Computed values

Crystal; System; Theory; Remark; Zn-O distance at the transition state (a bond that the reaction breaks, shortest of 3) [Å]; Zn-O distance at the transition state (a bond that the reaction breaks, longest of 3) [Å]; Cl-Zn bond length at the saddle point, shorter of two broken bonds [angstrom]; Cl-Zn distance at the TS (longer of the two bonds cleaved) [angstrom]
bare (10-10) surface of wurtzite ZnO; "etch step (*Cl)2(*O)2(*OH)Zn → the surface without it + ZnCl2(g) (ZnCl2 leaving; once the site has reacted with 2 HCl), 1.34 nm² surface cell"; r2SCAN+rVV10; "the saddle covers only part of the step; the saddle may be that of another motion"; 3.34; 4.39; 2.31; 5.03